DFT results

With DFT-r2SCAN, we obtain for LaN2Zr (R-3m) a ρ_calc of 7.33 g/cm3, a formation energy ΔEcp relative to the most competing phases of -17 meV atom⁻¹, a cohesive energy of 6.56 eV atom⁻¹ and a DOS at EF of 0.27 per eV per atom. Calculations on LiN2Nb (Pnma) with DFT-r2SCAN yield a ρ_calc of 4.50 g/cm3 and a cohesive energy of 5.54 eV atom⁻¹. With DFT-r2SCAN, we obtain for TiTaMo (C2/m) a ρ_calc of 10.76 g/cm3, a formation energy ΔEcp relative to the most competing phases of 7 meV atom⁻¹, a cohesive energy of 6.22 eV atom⁻¹ and a DOS at EF of 0.91 per eV per atom. With DFT-r2SCAN, we obtain for AgN4O2Pa3 (R-3m) a ρ_calc of 9.92 g/cm3, a formation energy ΔEcp relative to the most competing phases of 114 meV atom⁻¹ and a cohesive energy of 6.90 eV atom⁻¹. With DFT-r2SCAN, we obtain for NTaW3 (P4/nmm) a ρ_calc of 17.94 g/cm3, a formation energy ΔEcp relative to the most competing phases of 55 meV atom⁻¹, a cohesive energy of 7.82 eV atom⁻¹ and a DOS at EF of 0.20 per eV per atom. With DFT-r2SCAN, we obtain for MgMnPd (P4/mmm) a ρ_calc of 6.30 g/cm3, a formation energy ΔEcp relative to the most competing phases of 52 meV atom⁻¹, a cohesive energy of 3.44 eV atom⁻¹ and a DOS at EF of 0.45 per eV per atom. Calculations on NbO2 (niobium dioxide) (C2/m) with r²SCAN+rVV10 yield a ρ_calc of 6.02 g/cm3, a formation energy ΔEcp relative to the most competing phases of 7 meV atom⁻¹, a cohesive energy of 6.99 eV atom⁻¹ and a DOS at EF of 0.01 per eV per atom. As measured, NbO2 (tetragonal, I41/a) has a density of 5.9 g/cm³ (theoretical density) and a cohesive energy of 6.9272 eV per atom (0 K). Calculations on Ge3Pt4Sb2Te3 (R3) with r²SCAN+rVV10 yield a ρ_calc of 10.64 g/cm3, a formation energy ΔEcp relative to the most competing phases of 28 meV atom⁻¹ and a cohesive energy of 4.63 eV atom⁻¹.